{"compound": "MoGeSi", "space_group": "P4/nmm", "method": "r2SCAN", "net magnetic moment μ [μ_B/atom]": 0.00}
{"compound": "YBiTeO6", "space_group": "P212121", "method": "r2SCAN", "net magnetic moment μ [μ_B/atom]": 0.00}
{"compound": "In16O17", "space_group": "Cm", "method": "r2SCAN", "net magnetic moment μ [μ_B/atom]": 0.00}
{"compound": "Li4HgP2", "space_group": "Cc", "method": "r2SCAN+rVV10", "net magnetic moment μ [μ_B/atom]": 0.00}
{"compound": "Cd4ZnS5", "space_group": "I-4", "method": "r2SCAN+rVV10", "net magnetic moment μ [μ_B/atom]": 0.00}
{"compound": "CaSO4", "space_group": "P41212", "method": "r2SCAN+rVV10", "net magnetic moment μ [μ_B/atom]": 0.00}
{"compound": "Ca2RhO4", "space_group": "Cmce", "method": "r2SCAN", "remark": "the magnetic order is undecided", "net magnetic moment μ [μ_B/atom]": 0.14}
{"compound": "LiSi", "space_group": "I41/a", "method": "r2SCAN", "net magnetic moment μ [μ_B/atom]": 0.00}
{"compound": "WBe2", "space_group": "Fd-3m", "method": "r2SCAN", "net magnetic moment μ [μ_B/atom]": 0.00}
{"compound": "SrGe2O5", "space_group": "Pbam", "method": "r2SCAN", "net magnetic moment μ [μ_B/atom]": 0.00}
{"compound": "ZnInAl3As4Se", "space_group": "P1", "method": "HSE06", "net magnetic moment μ [μ_B/atom]": 0.00}
{"compound": "CaIr2P2", "space_group": "I4/mmm", "method": "r2SCAN", "net magnetic moment μ [μ_B/atom]": 0.00}